DFT results

Hf2TiCrN4 in I-4m2, Fe atom occupying a Cr lattice site (FeCr), 1-in-4 replacement | r2SCAN+rVV10 | DOS within ~0.4 eV of EF 0.359 states/eV per atom | near-EF spin polarization 8.86 % | largest local magnetic moment (spin contribution) 3.220 μB
TiMn2Pt3 in Cmmm, (010)-oriented surface, 11.8 Å thick film | GGA-PBEsol (remark: not the ground state) | net magnetization 1.22 μB/atom
LaAuZn2Ge in I4mm, (100)-oriented surface, 6.3 Å thick film | GGA-PBEsol | calculated band-gap energy 0.00 eV
Ga7Te10 in R32 | B3LYP | calculated largest gap near EF 1.994 eV | calculated HOMO-LUMO energy gap ΔEHL 1.994 eV